Simulation summary

ordered Sc$_{0.4}$In$_{0.4}$Al$_{0.2}$N (R3m), R3m-ordered, unlike-pair fraction 25% / MACE-MPA-0 (machine-learned potential) / volume 11.5 Å³ per atom
RuCoPbO6 (P-31c) / PBEsol / volume 12.0 Å³ per atom